Formula	Symmetry	System	Method	Remark	Conduction-band effective mass [m_e]
Ga3AlP3Sb	Pmm2, #25	-	DFT-LDA	doubtful	0.17
In3GaTeSe3	Cm, #8	-	PBE+D3(BJ)	-	0.07
Ag4SeSO8	F222, #22	-	DFT (PBEsol)	-	0.42
CaMgH4	P21/m, #11	-	SCAN	-	0.79
AgBiO2	R-3m	-	DFT (PBEsol)	-	0.41
ordered InSe0.5S0.5	Pm, #6	two-dimensional (2D) nanosheet, 2 layers	PBE+D3	-	0.18
SiCO4	C2221	-	DFT (PBEsol)	-	0.57
CdCl2	R-3m, #166	two-dimensional (2D) nanosheet, 2 layers	DFT-LDA	-	0.39
AlVC2	P63mc, #186	-	DFT (PBEsol)	-	0.62
Ga2AlPAs2	Cm, #8	-	DFT (PBEsol)	-	0.09
BaCaW2O8	I-4, #82	-	r2SCAN meta-GGA	doubtful	2.12
MgZnSiO4	Imma, #74	-	r2SCAN meta-GGA	-	0.36